Simulation summary

Task: estimate the DFT-PBEsol result for titanium on hafnium's site in a stack of monoclinic HfO2(010) sandwiched between TiN(001) electrodes with 3.7 more oxygen atoms per nm² (N = 9.4×10¹³ cm⁻², m-HfO2 site coordinated to 6 O, 3.2 Å from the electrode's outermost plane at interface 1) (remark: one site in one model).
Answer: number of Bader electrons that the electrode gains from the defect 0.04 and Bader charge of the Ti atom 2.21 e

Q: What does DFT-r2SCAN give for N on O's site in a stack of amorphous HfO2 between TaN(001) electrodes (8.2 Å from the electrode's outer plane at interface 1, in the amorphous HfO2, at a site bonded to 3 Hf, 8.0×10¹³ per cm²) (remark: one site in one model)?
A: The number of Bader electrons that the electrode gains from the defect is -0.07, the Bader charge of the N atom is -1.64 e and the length of the N atom's shortest bond, to Hf is 1.97 Å.

Q: What does LAK give for interstitial H in a stack of amorphous HfO2 between W(110) electrodes (1.6 Å from the electrode's outer plane at interface 1, 8.8×10¹³ per cm²) (remark: one site in one model)?
A: The number of Bader electrons that the electrode gains from the defect is -0.41 and the Bader charge of the H atom is -0.50 e.

Q: What does LAK give for interstitial H in a stack of orthorhombic Hf0.5Zr0.5O2 between TiN(111) electrodes with 5.6 more O per nm² (5.6 Å from the electrode's outer plane at interface 1, in the orthorhombic Hf0.5Zr0.5O2, 6.3×10¹³ per cm²) (remark: one site in one model)?
A: The number of Bader electrons that the electrode gains from the defect is -0.40 and the Bader charge of the H atom is -0.57 e.